With PET-OMAD-S (machine-learned potential), we obtain for Cu2HgSnSTe3 in Cm a formation energy of -0.2 eV/atom.
Calculations on the yttrium scandium gallium nitride YSc2GaN4 in Cm with DFT (PBEsol) yield a formation energy of -1.5 eV/atom.